Crystal, Symmetry, System, Functional, Remark, Isotropic ⁹¹Zr HFCC [MHz]
zircon (ZrSiO4), -, "La atom occupying a Zr lattice site, charge 0, spin 1/2, about C1 symmetry, nucleus: Zr with 8 O at 2.05 to 2.31 Å, 2.11 Å from the atom with the most spin", r²SCAN on HSE06 geometries, the defect's images may have set the spin's place; the isotropic part is numerically unsure by about 3 MHz; the isotropic part lacks core polarization; in a test radical the isotropic part was over 25% off the all-electron value, 9.02
ordered Hf0.5Zr0.5O2, No. 7, "complex of a Sr atom occupying a Hf lattice site and a Ta atom occupying a Hf lattice site, polar orthorhombic phase, Hf and Zr in alternate (001) planes, charge 0, spin 1/2, about C1 symmetry, nucleus: Zr with 7 O at 2.01 to 2.33 Å, 2.1 Å from the atom with the most spin", DD-PBE0 on HSE06 geometries, this charge is never the stable one; the isotropic part is numerically unsure by about 3 MHz; the isotropic part lacks core polarization, 13.8
monoclinic ZrO2, -, "complex of an Al atom occupying a Zr lattice site and a Ga atom occupying a Zr lattice site, charge -1, spin 1/2, about C1 symmetry, nucleus: Zr with 7 O at 2.05 to 2.35 Å, 4.89 Å from the atom with the most spin", DD-PBE0 on HSE06 geometries, this charge is never the stable one; the isotropic part is numerically unsure by about 3 MHz; the isotropic part lacks core polarization, -2.45
diamond (C), -, "substitutional Zr, charge +1, spin 1/2, about Cs symmetry, nucleus: Zr with 12 C at 1.90 to 2.65 Å, part of the defect, 1.9 Å from the atom with the most spin", DD-PBE0 on HSE06 geometries, the isotropic part is numerically unsure by about 3 MHz; the isotropic part lacks core polarization, 33.8
o-HfO2, No. 29, "complex of a C atom occupying an O lattice site and a Zr atom occupying a Hf lattice site, charge -1, spin 1/2, on the O site with 4 Hf at a mean 2.18 Å, about C1 symmetry, nucleus: Zr with 6 O at 2.05 to 2.29 Å and 1 C at 2.19 Å, part of the defect, 2.19 Å from the atom with the most spin", r²SCAN on HSE06 geometries, this charge is never the stable one; the isotropic part is numerically unsure by about 3 MHz; the electron may be partly the host's own; the isotropic part lacks core polarization; in a test radical the isotropic part was over 25% off the all-electron value, -37.5
α-Al2O3, -, "complex of a Hf atom occupying an Al lattice site and a Zr atom occupying an Al lattice site, charge +1, spin 1/2, about C3 symmetry, nucleus: Zr with 6 O at 2.02 to 2.18 Å, part of the defect and with the most spin", HSE06 hybrid DFT, "hardly checked against measurements for such a metal; much of the isotropic part may be the PAW potential's error; the isotropic part is numerically unsure by about 3 MHz; the orbital term is left out, and may be large; the isotropic part lacks core polarization", 27.7